Calculated properties

When Cd3HgTe4 (Pm) is calculated with r2SCAN+rVV10, the volume is 35 Å³ per atom. When Ba2MnO6Ti (Fm-3m) is calculated with GGA-PBEsol (remark: not the ground state), the volume is 12 Å³ per atom. When InGaPAs (R3m) (-1.5% biaxial strain in the (0001) plane) is calculated with rev-vdW-DF2, the volume is 24 Å³ per atom. We ran r2SCAN+SOC on Al5As3In2Sb4 (R3m) and found that its volume is 28 Å³ per atom. We ran r²SCAN on Al2Ga3InN6 (P1) and found that its volume is 12 Å³ per atom. When Cs3FO4Te (P-43m) is calculated with GGA-PBEsol, the volume is 26 Å³ per atom. When FeO3V (R3) is calculated with r²SCAN (remark: doubtful), the volume is 10 Å³ per atom. When Au3F2S (Immm) (+2.4% strain applied along the [100] axis) is calculated with vdW-DF3-opt1, the volume is 17 Å³ per atom.